{"compound": "H-covered GaN(0001)-2×2 with N adatoms", "system": "reaction H* + H* → H2(g) (recombinative desorption) at an adatom and the nearest rest atom (N-H and Ga-H), 1.05 nm² cell", "method": "transition-state theory on ωB97M-V//r2SCAN+rVV10", "remark": "r2SCAN+rVV10 missed its lab check on barriers", "log k (base 10, s⁻¹), 700 °C": -3.8, "log k (base 10, s⁻¹), 900 °C": -0.8, "log k (base 10, s⁻¹), 1100 °C": 1.3}
{"compound": "indium gallium oxide (amorphous, 1 In per 2 Ga)", "system": "Ga atom (bonded to 4 O; 2.67 Å from the defect) at interstitial H (charge +1; as a hydroxyl; nearest metals Ga at 2.3 Å, In at 2.5 Å, Ga at 2.7 Å, Ga at 2.8 Å and In at 3.1 Å)", "method": "r2SCAN meta-GGA", "remark": "not checked against measurements; a learned potential made the glass; without the cell's charged background, about 0.2 eV higher per unit of positive charge; with the core hole its sign may differ", "initial-state ΔBE(Ga 1s) vs. the Ga mean in the defect-free film [eV]": -0.21, "initial-state Ga 1s core-level binding energy shift relative to the same atom in the defect-free structure [eV]": -0.06}